Calculated properties

According to PBEsol, GaRu2SiY (space group #107) has a bulk modulus B_0 of 144 GPa.
At the PBEsol level, Ge2LaNiSi (space group #107) shows a bulk modulus B_0 of 109 GPa.
At the vdW-DF3-opt1 level, Al2CaNi3 (space group #191) shows a bulk modulus B_0 of 116 GPa.
According to r2SCAN, Co2RhSnY2 (space group #12) (remark: doubtful: it relaxed to a cell whose proportions differ from the given one's by over 8%) has a bulk modulus B_0 of 105 GPa.
According to SevenNet-l3i5 (machine-learned potential), Al5CuY (space group #123) has a bulk modulus B_0 of 84 GPa.
At the HSEsol level, Sr2CuPdCl8 (space group Fmmm) (remark: not the ground state) shows a bulk modulus B_0 of 41 GPa.
At the PBEsol level, AsBaSbSrZn (space group #6) shows a bulk modulus B_0 of 32 GPa.
According to MACE-MPA-0 (machine-learned potential), Fe2LaSi (space group #166) has a bulk modulus B_0 of 84 GPa.
According to MACE-MPA-0 (machine-learned potential), C2MoSiTa2 (space group #107) has a bulk modulus B_0 of 238 GPa.
At the SevenNet-l3i5 (machine-learned potential) level, Ti4CoAg (space group P4/mmm) shows a bulk modulus B_0 of 141 GPa.
According to PET-OMAD-S (machine-learned potential), Cd3BeSeTe3 (space group Pmm2) has a bulk modulus B_0 of 46 GPa.
According to PBEsol, Al3BiIn4P6 (space group #8) has a bulk modulus B_0 of 68 GPa.
At the PBEsol level, AuPt2RhZn2 (space group #139) shows a bulk modulus B_0 of 208 GPa.
At the PBEsol level, Ga3InP3Sb (space group #38) shows a bulk modulus B_0 of 70 GPa.
According to PBEsol, Cl6LiRbTe (space group #149) has a bulk modulus B_0 of 13 GPa.
According to SevenNet-0+D3(BJ) (machine-learned potential), As2OSe2 (space group P21) has a bulk modulus B_0 of 25 GPa.